compound  space group  case  functional  largest moment of an atom by r2SCAN+U+V [μB]
VMnTl2Cl6  Fm-3m, No. 225  element: V  r2SCAN+U+V (U and V by linear response)  4.52
NbCr4N5  P-6m2, No. 187  element: Cr  r2SCAN+U+V (U and V by linear response)  2.56